NaLiO (Cmmm) was studied in PBEsol+D3(BJ) (remark: doubtful: it includes the strain energy of another functional's geometry), where its ΔH_mix relative to Li2O (P42/mnm) and Na2O (P42/mnm) equals 34.54 meV atom⁻¹.